{"formula": "bare Mo(110)", "case": "reaction Ru(EtCp)2 → C14H17Ru* + H* (by C-H scission; Ru(EtCp)2 = bis(ethylcyclopentadienyl)ruthenium) at a full inhibitor layer of aniline (bound by aniline → C6H6N* + ½ H2; 2.6 per nm²), less one molecule per cell,, 1.54 nm² cell, gas at 10 Pa", "xc": "transition-state theory on rev-vdW-DF2//r2SCAN+rVV10", "remark": "not checked against measurements; with estimated vibrations", "log10 of the net rate per site in s⁻¹, ignoring competing reactions (150 °C)": 4.2, "log10 of the net rate per site in s⁻¹, ignoring competing reactions (250 °C)": 4.1, "log10 of the net rate per site in s⁻¹, ignoring competing reactions (350 °C)": 4.1}
{"formula": "amorphous form of InGaZnO4", "case": "In atom (bonded to 5 O; 3.66 Å from the defect) at interstitial H (charge +1; as a hydroxyl; nearest metals Ga at 2.5 Å, Zn at 2.5 Å, Zn at 2.5 Å, Zn at 2.6 Å and Ga at 3.0 Å)", "xc": "HSE06 on r2SCAN geometries", "remark": "such values missed their lab check, which had only other elements; a learned potential made the glass", "quadrupole coupling C_Q of ¹¹⁵In [MHz]": 228}
{"formula": "reaction Ru(cyclo[C(CH(CH3)2)CHCHC(CH2)CHCH])* → Ru* + cyclo[C(CH(CH3)2)CHCHC(CH2)CHCH]* on Ru(0001)", "xc": "optB88-vdW//rev-vdW-DF2", "remark": "the same calculation in rev-vdW-DF2 missed its lab check", "activation barrier from the adsorbed reactant [eV]": 0.34}
{"formula": "aqueous-phase attack of the HF2⁻ ion that cleaves the Si–N bond of Si(NHSiH3)(NH2)2-NH2 (a cluster representing silicon nitride)", "case": "associative pathway, 3 additional explicit waters, etchant concentration 1 mol/L", "xc": "ωB97M-V/C-PCM//B3LYP-D4", "remark": "this method missed its lab check; the change with temperature is unreliable; ωB97M-V's Si-N barriers are far below those from measured etch rates", "log10 of the Eyring rate per bond in s⁻¹ (80 °C, 1 mol/L of etchant)": 4.2}